* amorphous HfO2 with 6.7×10¹⁴ OH/cm², reaction EtSH → SEt* + H* (by S-H scission; EtSH = ethanethiol), supercell area of 1.19 nm²: ωB97M-V//r2SCAN+rVV10 (remark: not checked against measurements; one patch of a glass that a learned potential made; other bonds change too) reaction energy to the adsorbed products relative to the separated reactants (annealed surface) -0.87 eV
* gas-phase dissociative electron attachment e⁻ + Hf(SiMe3)(OMe)3 → Hf(SiMe3)(OMe)2 + OCH3⁻: ωB97M-V//ωB97X-D3(BJ) (remark: not checked against measurements) thermochemical threshold E_th(0 K) 4.01 eV